We ran r²SCAN on a Zn atom (with a share of the trapped electrons; neighbours O at 1.89, 1.89 and 1.93 Å; nearest metal Zn at 2.85 Å; 2.54 Å from the defect) at an O vacancy (charge 0; the missing O was bonded to 1 In and 3 Zn; nearest metals Zn at 1.5 Å, In at 1.9 Å, Zn at 2.3 Å, Zn at 2.5 Å and Zn at 3.7 Å) in amorphous In-Ga-Zn-O (In:Ga:Zn = 2:1:2) (remark: a learned potential made the glass) and found that its sphere-projected s population difference for the same atom (defective minus defect-free) is 0.07.